tetragonal VZrC (I$\bar{4}$2d) was studied in HSE12s, where its theoretical energy band gap equals 0.0 eV. Within AM05, TiAu2 (I4/mmm) (-1.2% biaxial strain in the (100) plane) is found to have a theoretical energy band gap of 0.0 eV. Within HSE06, CaGeS2 (Pm) (on the lattice of CaGeSe2) is found to have a theoretical energy band gap of 1.4 eV. monoclinic Ga$_{2}$AlInP$_{3}$As (Pm) was studied in WC, where its theoretical energy band gap equals 0.9 eV. Within r²SCANh, monoclinic SnGeSe$_{4}$ (C2) is found to have a theoretical energy band gap of 2.5 eV. trigonal TiCsO$_{6}$Cl (P312) (biaxially strained by -2.4% in the (0001) plane) was studied in r2SCAN, where its theoretical energy band gap equals 1.9 eV. tetragonal AgBaP (I4$_{1}$md) was studied in HSE06, where its theoretical energy band gap equals 0.9 eV. monoclinic Ga$_{2}$Au$_{2}$SSe$_{3}$ (C2) was studied in HSE06 (remark: doubtful: this method may have relaxed the cell to another structure than the given one), where its theoretical energy band gap equals 1.9 eV.